Computed values

At the r²SCAN + SOC level, CdSbP (space group C2) (remark: The undoped crystal's own electrons and holes change the coefficient by 10 μV/K or more up to 10¹⁸ per cm³ at 600 K and up to 10¹⁹ at 900 K, and the second set's often at heavier doping and lower temperature too. Those values hang on the gap, and on giving electrons and holes the same relaxation time. r2SCAN usually makes a gap too narrow. HSE06 gives these bands a gap of 0.69 eV) shows an undoped σ/τ along the least conducting axis at 300 K of 5.5e-05 ×10¹⁸ per Ω m s, an undoped σ/τ along the least conducting axis at 600 K of 0.019 ×10¹⁸ per Ω m s and an undoped σ/τ along the least conducting axis at 900 K of 0.21 ×10¹⁸ per Ω m s.
At the r²SCAN + SOC level, holes in SrMgGe2O6 (space group C2/c) (remark: The holes are so heavy that they may hop rather than move in bands, which the calculation assumes) shows a Seebeck coefficient at 300 K and a carrier concentration of 1e+18 cm⁻³ of 777 μV/K, a Seebeck coefficient at 300 K and a carrier concentration of 1e+19 cm⁻³ of 579 μV/K, a Seebeck coefficient at 300 K and a carrier concentration of 1e+20 cm⁻³ of 380 μV/K and a Seebeck coefficient at 300 K and a carrier concentration of 1e+21 cm⁻³ of 179 μV/K.